When SrLaFeTiO6 [F-43m] (+0.75% uniaxial strain along [111]) is calculated with PBEsol, the magnetic moment is 0.10 μB per atom. When L12-ordered PdFe<sub>3</sub> is calculated with BLYP, the magnetic moment is 2.17 μB per atom.